Computed values

| crystal | symmetry | theory | remark | surface energy per unit area [J/m²] |
|---|---|---|---|---|
| Cr3AlCa6Si6O24(001) surface | C2/c | r2SCAN+U | may be polar | 1.95 |